Simulation summary

compound  theory  z(Rh) − z(top atoms of clean surface) [angstrom]  Δr(Rh) relative to the lattice site [angstrom]  closest rhodium–molybdenum contact distance [angstrom]  closest rhodium–silicon contact distance [angstrom]  partial charge on Rh from Bader analysis [e]  max. host atom displacement [angstrom]
Rh_Mo defect 4.1 Å beneath the Si-terminated (110) surface of Mo3Si  rev-vdW-DF2  -4.11  0.05  2.49  2.70  -0.68  0.06